First-principles data

We ran DFT-PBE on WNbIrPt in Pmm2 and found that its E_form is -0.4 eV/atom.